First-principles data

Task: estimate the r2SCAN result for a neutral Si-on-Ge antisite (Si_Ge) in monoclinic Pt5NiGeSi2 (C2) (36-atom cell).
Answer: N(E) within ~0.4 eV of EF 0.316 states/eV per atom